{"formula": "amorphous In-Ga oxide (In:Ga = 2:1)", "case": "Ga atom (bonded to 4 O; 2.79 Å from the defect) at an O vacancy (charge +2; the missing O was bonded to 1 In and 2 Ga; nearest metals Ga at 2.1 Å, In at 2.2 Å, Ga at 2.6 Å, Ga at 2.8 Å and In at 3.6 Å)", "xc": "DFT-r2SCAN", "remark": "such values missed their lab check; a learned potential made the glass; includes a lasting rearrangement of the glass; the sign means little, as η is near 1", "quadrupole interaction constant C_Q of the ⁷¹Ga nucleus [MHz]": 20.6, "asymmetry η_Q of the quadrupole coupling tensor": 0.95}
{"formula": "amorphous phase of In-Ga-Zn-O with 3:2:1 cation stoichiometry", "case": "Ga atom (bonded to 4 O; 3.01 Å from the defect) at an O vacancy (charge 0; the missing O was bonded to 3 In; nearest metals In at 1.7 Å, In at 2.0 Å, In at 2.3 Å, Ga at 3.0 Å and Ga at 3.5 Å)", "xc": "LAK on r2SCAN geometries", "remark": "such values missed their lab check; a learned potential made the glass", "quadrupole interaction constant C_Q of the ⁷¹Ga nucleus [MHz]": -14.3}